DFT results

| Compound | Space group | Method | Free-carrier plasma frequency [eV] | Square root of the mean-square Fermi velocity [×10⁵ m/s] | Resistivity–mean free path product (ρλ) [×10⁻¹⁶ Ω m²] | Minimum plasma frequency [eV] | Largest principal value of ωp [eV] | ρ0λ along the best axis [×10⁻¹⁶ Ω m²] |
|---|---|---|---|---|---|---|---|---|
| orthorhombic Al2GaMg2 | Cmmm | r2SCAN | 8.82 | 12.5 | 8.28 | 8.22 | 9.31 | 7.74 |
| rhombohedral PtY8Te4S3 | R-3m | r²SCAN+rVV10 | 2.16 | 3.43 | 39.3 | 2.15 | 2.18 | 39.0 |
| LaYNi2Ge2 | P-3m1 | r2SCAN | 4.08 | 3.75 | 12.8 | 2.96 | 4.54 | 11.6 |
| tetragonal GaNi6Nb | P4/mmm | r2SCAN | 2.33 | 3.64 | 36.2 | 2.19 | 2.39 | 34.4 |
| orthorhombic Co2Y7S2 | Imm2 | r2SCAN | 1.02 | 1.26 | 67.3 | 0.58 | 1.42 | 39.0 |
| monoclinic Sn4Pd2Rh | C2/m | r2SCAN | 4.19 | 6.41 | 18.8 | 3.41 | 4.83 | 14.6 |
| tetragonal Zn4Rh5Fe | P4/mmm | r2SCAN | 5.85 | 7.03 | 10.5 | 4.34 | 6.47 | 8.35 |
| YZrNi2 | Amm2 | r2SCAN | 4.03 | 3.93 | 12.5 | 3.59 | 4.31 | 11.4 |